Task: estimate the DD-PBE0 on HSE06 geometries result for palladium substituting for gallium in zinc blende gallium arsenide in F-43m (charge 0, spin 3/2, about Td symmetry, nucleus: As with 4 Ga at 2.45 to 2.46 Å, 10.12 Å from the atom with the most spin, mean of 12 alike) (remark: the ground state is unsure).
Answer: ⁷⁵As nuclear quadrupole coupling constant 1.25 MHz and net spin within the atom's Voronoi cell 0.009 electrons